First-principles data

DFT-PBEsol run on Mo2TiN3 (space group P-3m1), 1.5 GPa finished: lattice constant a = 2.950 Å, lattice constant c = 7.656 Å, density = 8.107 g/cm³, mean distance to the nearest neighbour = 2.107 Å
MACE-MPA-0 (machine-learned potential) run on Zn3STe2 (space group C222), -1.2% equibiaxial strain in (001) finished: energy relative to the unstrained cell = 1.410 meV/atom, mean in-plane stress, positive in tension = -0.716 GPa
DFT-PBE run on MgSiO3 (space group R32), -1.2% uniaxial strain along [1-100] finished: mean transverse strain = 0.312 %
DFT-PBEsol run on TiAg (space group Pm-3m), on the lattice of MgAg finished: calculated band gap = 0.00 eV
DFT (LDA) run on Na5AgF6 (space group P2/m) finished: electron effective mass = 0.68 m_e
PBE+D3(BJ) run on dhcp Al (remark: without LO-TO splitting) finished: highest zone-center phonon = 339 cm-1
DFT-HSE06 run on Ba2SbVO6 (space group P4/mmm) finished: calculated band gap = 0.00 eV
DFT-PBEsol run on ZnSiN2 (space group R-3m), +1.8% shear strain between [0001] and [11-20] (remark: doubtful) finished: hole mass (harmonic mean over directions) = 0.659 m_e
HSEsol run on HfSnSSe3, freestanding sheet (remark: doubtful: the step to a band edge, which was taken from another method's bands, may not hold here) finished: calculated band gap = 0.16 eV
MACE-MPA-0 (machine-learned potential) run on Sr2TiNbO6 (space group I4/m), -3% equibiaxial strain in (001) finished: volume = 12.4 Å³/atom
rigid-ion Morse (force field) run on Mg2SiO4 (space group P-3m1), uniaxially strained by +1% along [0001] finished: lowest optical phonon at the zone centre (negative if imaginary) = 105.7 cm⁻¹
MACE-MPA-0 (machine-learned potential) run on SrPbHf2O6 (space group P4/mmm) finished: volume = 14.3 Å³/atom
EAM (force field) run on Fe2PtNi (space group Cmmm), -3% biaxial strain in the (010) plane finished: volume = 11.6 Å³/atom
DFT (LDA) run on GeSi2O6 (space group C222), -0.5% biaxial strain in the (001) plane finished: longest distance from O to its first shell of neighbours = 1.719 Å, strain normal to the (001) plane = 0.623 %
MACE-MPA-0+D3(BJ) (machine-learned potential) run on CdHg2ZnTe4 (space group Pmm2), uniaxially strained by +2.4% along [001] finished: volume = 33.6 Å³/atom
DFT-PBEsol run on K3Cl2Br (space group P-6m2), P-6m2 order with 38% unlike pairs finished: calculated band gap = 4.22 eV